First-principles data

We ran RPBE on rescaled r2SCAN geometries on an additional O atom in a-W<sub>50</sub>Si<sub>20</sub>N<sub>30</sub> (in one cell, at the highest saddle of the easiest endless path, with nearby atoms W 1.90, W 2.00, W 2.08 Å away, without zero-point energy) (remark: not checked against measurements; an unconverged hop may be higher; for H in metallic glasses such barriers are mostly above the measured ones; a learned potential made the glass) and found that its activation energy of permeability (per atom, from triplet-state O<sub>2</sub> gas) is -0.56 eV and its E<sub>a</sub> for diffusion is 2.33 eV.
When the aqueous conversion of [Sn(CH2N5)(CH3N5)(OH)] (distorted trigonal pyramidal, singlet, ligand bound by 2 ring N, protonated at ring N) to [Sn(CH2N5)2(H2O)2] (seesaw, singlet, ligand bound by 2 ring N) (balanced by liquid water; ligand, in any protonation state: 5-aminotetrazolate) is calculated with ωB97M-V/SMD//B3LYP-D4 with no outer waters (remark: not checked against measurements), the standard-state Gibbs free energy change (25 °C) is 21.0 kJ/mol.
We ran LAK on r2SCAN geometries on an In atom (with a share of the trapped electrons; neighbours O at 2.11, 2.11, 2.21, 2.45 and 2.50 Å; nearest metal Ga at 3.05 Å; 3.49 Å from the defect) at interstitial H (charge -1; as a hydroxyl; nearest metals Ga at 2.5 Å, In at 2.7 Å, In at 2.9 Å, In at 2.9 Å and In at 3.0 Å) in amorphous In-Ga-Zn oxide (In:Ga:Zn = 3:2:1) (remark: such values missed their lab check, which had only other elements; a learned potential made the glass; it may ionize in a larger cell; metals trap two of the electrons, and in HSE06 such forms are almost never as stable as charge +1; includes a lasting rearrangement of the glass) and found that its ¹¹⁵In quadrupolar coupling constant C_Q is -204 MHz and its quadrupolar asymmetry parameter η<sub>Q</sub> is 0.63.
When N on O's site next to Zr on Sc's site in cubic Sc2O3 (Ia-3) (charge 0, C1 symmetry, atom: the defect's N, with 1 Zr and 3 Sc as neighbours) is calculated with DFT (r2SCAN), the largest eigenvalue of the on-site force-constant matrix (all other atoms held fixed) is 23.7 eV/Å², the middle eigenvalue of the on-site force-constant matrix with all other atoms held fixed is 15.3 eV/Å² and the lowest eigenvalue of the single-atom Hessian (all other atoms frozen) is 12.3 eV/Å².
We ran LC-ωPBE-D3(BJ)/SMD//B3LYP-D4 on the aqueous cleavage of the Si-N bond of Si(NHSiH3)2(OH)-NHSiH3 (a cluster model of silicon nitride) by HO2⁻ (keeping its O-O bond) (3 further explicit waters, etchant at 1 mol/L, associative path) (remark: this method missed its lab check) and found that its Gibbs energy change ΔG for forming the prereaction complex from the separated reactants at 25 °C is -7.0 kJ/mol, its ΔG of TS1 for Si-O bond formation at 25 °C with respect to the separate reactants is 38.8 kJ/mol, its Gibbs energy change from the separated reactants to the first intermediate (adduct) at 25 °C is 26.4 kJ/mol, its G<sub>rel</sub> of the 2nd TS (H transfer, 25 °C, reference: reactants at infinite separation) is 48.4 kJ/mol, its free energy of intermediate 2 (an adduct) with respect to the isolated reactants at 25 °C is 39.6 kJ/mol and its free energy of adduct intermediate IM3 with respect to the isolated reactants at 25 °C is 36.8 kJ/mol.
We ran rev-vdW-DF2 on CH<sub>3</sub>CH(CH<sub>3</sub>)OH* → CH<sub>3</sub>CH(CH<sub>3</sub>)O* + H* on Ru(0001) precovered with 2.0 CH<sub>2</sub>CHCHCH<sub>2</sub>/nm² (1.02 nm² cell) (remark: this method missed its lab check on clean surfaces' barriers) and found that its barrier height from the adsorbed reactant to the transition state is 0.52 eV and its ΔΔE_TS (covered − clean, each vs. gas phase) is 0.02 eV.
We ran optB88-vdW//rev-vdW-DF2 on H2O adsorbed on Mo(110) precovered with 1.7 C6H6 per nm² (1.75 nm² cell) (remark: the same calculation in rev-vdW-DF2 missed its lab check on clean surfaces) and found that its adsorption energy ΔE<sub>ads</sub> (exothermic negative) is -0.65 eV.
We ran hybrid DFT (HSE06) on a defect pair of a Fe dopant on a Ga site and interstitial H (Fe<sub>Ga</sub>–H<sub>i</sub>) in monoclinic gallium oxide (charge 0, spin 2, on the Ga site with 6 O at a mean 2.00 Å, about C1 symmetry, nucleus: Fe with 6 O at 1.99 to 2.30 Å, part of the defect and with the most spin) (remark: transition-metal guests' couplings missed their lab check; the orbital term is left out, and may be large) and found that its ⁵⁷Fe hyperfine principal value of smallest magnitude is -8.02 MHz, its intermediate-magnitude eigenvalue of the iron-57 hyperfine A-tensor is -24.2 MHz, its largest-magnitude principal component of A(⁵⁷Fe) is -27.2 MHz and its core polarisation contribution to the ⁵⁷Fe Fermi contact coupling is -31.3 MHz.
When a defect pair of an O dopant on a N site and an Y dopant on an Al site (ON–YAl) in aluminum nitride (AlN) (charge 0, spin 1/2, about C1 symmetry, nucleus: Y with 4 N at 2.14 to 2.92 Å and 1 O at 2.22 Å, part of the defect, 2.99 Å from the atom with the most spin) is calculated with r2SCAN on HSE06 geometries (remark: this charge is never the stable one; the isotropic part lacks core polarization), the ⁸⁹Y isotropic hyperfine coupling constant is -68.7 MHz and the Y-89 axial HFCC b (A∥ = a<sub>iso</sub> + 2b) is -12.0 MHz.
When the reaction Te (adatom) + As (top layer) → Te (top layer) + As (adatom) (an adatom's exchange into the top layer) on clean InAs(110) surface (1.57 nm² cell) is calculated with HSE06-D3(BJ)//r2SCAN+rVV10 (remark: not checked against measurements), the activation barrier is 0.67 eV and the backward reaction barrier is 0.51 eV.
When the reaction O-H* + O-SiH2(NHtBu)* → (O)2SiH2* + tBuNH2 (later ligand exchange; following O-H* + SiH2(NHtBu)2 → O-SiH2(NHtBu)* + tBuNH2; the grafted Si is bonded to one O of the surface) on amorphous SiO<sub>2</sub> with 4.1 OH/nm² (1.45 nm² cell) is calculated with rev-vdW-DF2//r2SCAN+rVV10 (remark: r2SCAN+rVV10 missed its lab check on barriers; may be largely strain; one patch of a glass that a learned potential made; the path ends above the lowest product, and the step's own rise may be far lower), the ΔE‡_overall, largest rise from any state to a subsequent one, desorption step included is 0.69 eV.
When a defect pair of a F dopant on an O site and an Y dopant on an Al site (FO–YAl) in alpha-alumina (#167) (charge -1, atom: F with 1 Al at 1.72 Å and 1 Y at 2.14 Å, part of the defect) is calculated with PBEsol ΔSCF on r2SCAN geometries (remark: such values missed their lab check, which had only other elements), the F 1s core-level binding energy shift relative to substitutional F on the O site in charge state +1 is -3.47 eV.
When an O atom (bonded to 4 Zn; 3.26 Å from the defect) (the lower in shift of 2 such) at an O vacancy with one H 3.5 Å away (charge -1; as H on metal; the missing O was bonded to 1 In and 3 Zn; the metals nearest to the vacant site are Zn at 1.5 Å, Zn at 2.0 Å, Zn at 2.1 Å, In at 2.1 Å and In at 3.5 Å) in a-In-Zn-O (cation ratio In:Zn = 1:3) is calculated with DFT (r2SCAN) (remark: not checked against measurements; a learned potential made the glass; it may ionize in a larger cell; metals trap two of the electrons, and in HSE06 such forms are almost never as stable as charge +1; without the cell's charged background, about 0.2 eV higher per unit of positive charge; with the core hole its sign may differ), the O 1s binding energy shift in the initial-state approximation, relative to the O mean in the pristine film is 0.02 eV and the initial-state contribution to the O 1s binding energy shift, referenced to the same atom with no defect present is -0.15 eV.
When dissolved Cd in Ni2Si (Pnma) (rich limits set by the pure elements or spontaneous vacancies, ignoring other compounds) is calculated with RPBE on r2SCAN geometries (remark: not checked against measurements; the whole cell distorts, so it may depend on the cell's size; this route is in doubt), the equilibrium activation energy for diffusion by the interstitial mechanism, relative to its most stable site (Ni-rich limit) is 5.58 eV and the equilibrium activation energy for diffusion by the interstitial mechanism, relative to its most stable site (Si-rich limit) is 4.32 eV.
When interstitial W (W<sub>i</sub>) in rock-salt lead selenide (#225) is calculated with DD-RSH-CAM (remark: this charge state isn't settled), the d<sub>min</sub>(W–Se), q = +4 is 2.46 Å and the d<sub>min</sub>(W–Se), q = +3 is 2.45 Å.
When zinc blende Al<sub>0.67</sub>Sc<sub>0.33</sub>N co-doped with 8.33% Ca and 8.33% Si on the cation sites (stress-free, one quasi-random Al24Sc16Si4Ca4N48 cell) is calculated with r2SCAN+rVV10, the Q<sub>Bader</sub>(Al), mean is 2.48 e, the Q<sub>Bader</sub>(Sc), mean is 1.85 e, the Q<sub>Bader</sub>(Ca), mean is 1.42 e, the Q<sub>Bader</sub>(Si), mean is 3.11 e and the Q<sub>Bader</sub>(N), mean is -2.23 e.
When the ligand transfer F* + SiH2Cl2 → Cl* + SiH2FCl, which hands Cl to a top Zn atom (originally bonded to 4 F and 1 O) on fluorinated wurtzite ZnO(10-10), with 11.9 F per nm² (1.34 nm² cell) is calculated with r2SCAN+rVV10 (remark: the surface is metastable, as it has a lower form), the ΔE<sub>ZPE</sub> for the barrier measured from the adsorbed state is 0.01 eV, the change in zero-point energy from the separated reactants to the transition state is 0.03 eV, the zero-point energy correction to the pre-reaction adsorption energy is 0.02 eV and the zero-point energy correction to the reaction energy, from separated reactants to separated products is 0.01 eV.
We ran optB88-vdW//rev-vdW-DF2 on WO<sub>2</sub>Cl<sub>2</sub>(ads) → WOCl<sub>2</sub>(ads) + O(ads) on WSi<sub>2</sub>(112) (tetragonal, Si termination, Cl precoverage 8.0 nm⁻²) (1.24 nm² cell) (remark: the same calculation in rev-vdW-DF2 missed its lab check on clean surfaces' barriers; the layer has a lower arrangement that the search missed; the surface itself rearranges; the layer rearranges into a higher form than its reference, and a lower one may exist; may include a further rebuilding of the surface) and found that its transition-state energy relative to the gas-phase reactant is 0.17 eV and its ΔΔE_TS (covered − clean, each vs. gas phase) is 2.11 eV.
When monolayer boron phosphide on a polar monolayer of CuInP2Se6 (2×2 on 1×1 cells, the polar layer strained to fit, the polar layer's dipole away from boron phosphide, which lies on its side without the Cu) is calculated with HSE06 on r2SCAN+rVV10 geometries (remark: not checked against measurements), the E<sub>VBM</sub> referred to the vacuum level above, at K after zone folding into the supercell BZ is -5.461 eV, the wavefunction weight on layer 1 from the bottom at the valence band edge E<sub>v</sub> is 4 %, the wavefunction weight on layer 2 from the bottom at the valence band edge E<sub>v</sub> is 96 %, the conduction band minimum at the supercell Γ point relative to the vacuum level above is -4.275 eV, the proportion of the conduction-band-edge state localised in layer 1 from the bottom is 97 % and the proportion of the conduction-band-edge state localised in layer 2 from the bottom is 3 %.
We ran transition-state theory on RPBE with PBEsol's prefactor on a lone Pt atom adsorbed on Rh(111) with both in-plane lattice constants expanded by 1.5% (remark: not checked against measurements) and found that its k<sub>hop</sub> per path along the easiest direction (T = 25 °C) is 2.4e+09 s⁻¹, its k<sub>hop</sub> per path along the easiest direction (T = 100 °C) is 8.5e+09 s⁻¹ and its k<sub>hop</sub> per path along the easiest direction (T = 250 °C) is 3.7e+10 s⁻¹.
We ran PBEsol on HSE06 geometries on a defect pair of a Be dopant on a Ga site and a Zn dopant on a Ga site (BeGa–ZnGa) in gallium nitride (GaN) (charge -1, spin 1/2, about C1 symmetry, nucleus: Ga with 4 N at 1.95 to 1.97 Å, 4.59 Å from the atom with the most spin) and found that its Voronoi spin population of the atom is 0.006 electrons.
We ran r2SCAN on HSE06 geometries on a substitutional Pd dopant (PdC) in cubic diamond (carbon) (charge -1, spin 3/2, about Td symmetry, nucleus: C with 4 C at 1.52 to 1.55 Å, 3.93 Å from the atom with the most spin, mean of 12 alike) (remark: in a test radical the isotropic part was over 25% off the all-electron value) and found that its isotropic HFCC for ¹³C is 14.2 MHz and its axial component b of the carbon-13 hyperfine tensor (A∥ = a + 2b) is 1.24 MHz.
We ran rev-vdW-DF2 on r2SCAN+rVV10 geometries on one H2O molecule in non-crystalline LaAlO<sub>3</sub> (at one cell's lowest site, centred 2.4 Å from the nearest atom of the undisturbed glass, closest contact H to O 1.48 Å) (remark: not checked against measurements; a learned potential made the glass; for the intact gas, which may also react with the glass) and found that its binding energy of the dissolved species in the host (free gas as zero, negative if bound) is -0.50 eV.
When an In atom (neighbours O at 2.00, 2.03, 2.04 and 2.16 Å; nearest metal Ga at 3.07 Å; 2.23 Å from the defect) at an O vacancy (charge +2; the missing O was bonded to 4 In; nearest metals In at 2.2 Å, In at 2.5 Å, In at 2.6 Å, In at 2.7 Å and In at 3.1 Å) in amorphous oxide with a metal composition of In:Ga:Zn = 3:1:1 is calculated with HSE06 ΔSCF on r2SCAN geometries (remark: not checked against measurements; a learned potential made the glass; without the cell's charged background, about 0.2 eV higher per unit of positive charge), the ΔE<sub>B</sub>(In 3d) with respect to the pristine-film In average is 0.72 eV.
We ran ωB97X-D3(BJ) on the gas-phase protolysis Pt(CH3)2(cod) + HN(CH3)2 → Pt(N(CH3)2)(CH3)(cod) + CH4 (cod: 1,5-cyclooctadiene) and found that its entropy of reaction at 298 K and 1 bar is -43.0 J/(mol K) and its ΔZPE_rxn is -1.8 kJ/mol.
When the substitutional-interstitial Si-O pair (Si on the Cu site) in tetragonal copper dialuminide (CuAl<sub>2</sub>) (#140) (θ phase structure, 96-site supercell, 3.82 Å apart, sharing 1 host neighbour, O beside 4 Al) is calculated with DFT (r2SCAN), the minimum O-Al distance is 1.91 Å.
When a Zn atom (bonded to 4 O; 2.46 Å from the defect) at an O vacancy (charge +2; the missing O was bonded to 2 Ga and 1 Zn; nearest metals Ga at 2.2 Å, Zn at 2.5 Å, Ga at 2.9 Å, Ga at 3.0 Å and Ga at 3.2 Å) in amorphous oxide with a metal composition of In:Ga:Zn = 1:4:1 is calculated with HSE06 on r2SCAN geometries (remark: such values missed their lab check; a learned potential made the glass; includes a lasting rearrangement of the glass), the nuclear quadrupole coupling constant C_Q of ⁶⁷Zn is 25.9 MHz.
When the gas-phase reaction AlBr3(py) → AlBr3 + pyridine (py: pyridine) is calculated with a collision-limit estimate on ωB97M-V//PBE0-D3(BJ) (remark: not checked against measurements), the upper-limit estimate of log10(k<sub>∞</sub> / s⁻¹) at T = 200 °C is 0.3.
We ran transition-state theory on r2SCAN+rVV10 on the reaction Ge-Ge + H2O → Ge-OH + H-Ge of one molecule with one Ge-Ge bond in non-crystalline GeSe (at one 2.65 Å bond picked for a low transition state, with the attacked Ge bonded to 2 Se and 2 Ge, and the leaving Ge to 2 Se and 2 Ge at angles of 99°, 108° and 140° to the bond) (remark: not checked against measurements; a learned potential made the glass; the highest of 2 saddles; no tunnelling or back reaction) and found that its lg A at 25 °C (prefactor A in s⁻¹, incl. ZPVE contribution) is 12.8, its log10 of the rate constant in s⁻¹ from the pre-reaction complex at 400 °C is 6.4, its log₁₀ k<sub>eff</sub> (effective rate per bond in s⁻¹, equilibrium with 1 bar gas, 400 °C) is -1.7, its lg A at 400 °C (prefactor A in s⁻¹, incl. ZPVE contribution) is 12.5, its log10 of the rate constant in s⁻¹ from the pre-reaction complex at 900 °C is 8.9 and its log₁₀ k<sub>eff</sub> (effective rate per bond in s⁻¹, equilibrium with 1 bar gas, 900 °C) is 1.3.
When an O atom (bonded to 2 In and 2 Zn; 2.91 Å from the defect) at an O vacancy holding two H (charge +2; as one H on metal and a hydroxyl; the missing O was bonded to 2 In, 1 Ga and 1 Zn; nearest metals In at 2.2 Å, Zn at 2.2 Å, In at 2.3 Å, Ga at 2.3 Å and In at 3.4 Å) in amorphous In-Ga-Zn oxide (In:Ga:Zn = 5:1:3) is calculated with DFT (r2SCAN) (remark: such values missed their lab check; a learned potential made the glass), the ¹⁷O quadrupole coupling constant (C_Q) is -2.26 MHz and the quadrupolar asymmetry parameter η<sub>Q</sub> is 0.52.
We ran r2SCAN with HSE06 band edges on Ni on B's site in Al7BN8 (Cm) (an ordered alloy, in the growth that favours it most, with chemical potentials relative to the elements of 0 eV for Ni and -1.72 eV for B) (remark: the host itself is unstable; the chemical potentials are unsure; not converged with the cell's size; not checked against measurements) and found that its E<sub>f</sub>(q = +1, E<sub>F</sub> = E<sub>VBM</sub>) is -0.23 eV, its E<sub>f</sub>(q = 0, E<sub>F</sub> = E<sub>VBM</sub>) is 0.33 eV, its E<sub>f</sub>(q = -1, E<sub>F</sub> = E<sub>VBM</sub>) is 2.44 eV, its E<sub>f</sub>(q = -2, E<sub>F</sub> = E<sub>VBM</sub>) is 6.66 eV, its E<sub>f</sub>(q = -3, E<sub>F</sub> = E<sub>VBM</sub>) is 12.20 eV and its defect formation enthalpy with the Fermi energy at midgap is -0.10 eV.
We ran r2SCAN+rVV10//rev-vdW-DF2 on scission of surface-bound SiH<sub>2</sub>(CH<sub>3</sub>)<sub>2</sub> into surface-bound SiH<sub>2</sub>CH<sub>3</sub> and CH<sub>3</sub> on W(110) (remark: the same calculation in rev-vdW-DF2 missed its lab check; it probably has a faster way to split) and found that its barrier height from the adsorbed reactant to the transition state is 0.44 eV and its transition-state energy relative to the gas-phase reactant is -2.30 eV.